{"compound": "non-polar orthorhombic (Pbcn) HfO2 with Si on 6.25% of the cation sites and uncompensated vacancies on 1.56% of the O sites", "system": "stress-free, one quasi-random Hf30Si2O63 cell", "method": "HSE06 on r²SCAN+rVV10 geometries", "remark": "not checked against measurements", "offset of the highest occupied level from that of the polar Pca2_1 phase, aligned at the anions [eV]": -0.56, "ΔEC relative to the polar Pca21 phase (aligned at the anions) [eV]": -0.29}